[HSE06] Ge₃Nb₄SiW₂ (space group No. 38): computed bandgap energy = 0.00 eV
[HSE06] Ga₆N₅P (space group No. 146): computed bandgap energy = 2.33 eV
[r²SCAN] In₂N₃Sc (space group No. 71), (010) surface plane, 11.6-Å-thick slab: computed bandgap energy = 1.03 eV
[PBEsol] Ir₃Ni (space group No. 47), (110) surface plane, 8.7-Å-thick slab: computed bandgap energy = 0.00 eV
[HISS+SOC] Cs2Y2S3Te (space group P3m1), (11-20) surface, 6.2 Å film: computed bandgap energy = 2.55 eV
[HSE06] RhAu4 (space group I4/m): computed bandgap energy = 0.00 eV
[HSE12s] Au₂PdSn₆ (space group No. 12), (100) surface plane, 20.2-Å-thick slab: computed bandgap energy = 0.00 eV
[r2SCAN+D3(BJ)+SOC] CaPtGe (space group P213): computed bandgap energy = 0.00 eV